Simulation summary

Task: estimate the HSE06 result for the V$_\text{Sc}$[0] defect (5-fold site) in Sc$_5$Fe$_2$Cu (#69) (32-site supercell).
Answer: density of states within about 0.4 eV of the Fermi level 0.651 states/eV per atom, spin polarisation near the Fermi level -8.47 %, net spin moment of the cell 8.818 μB and largest spin moment on one atom 2.809 μB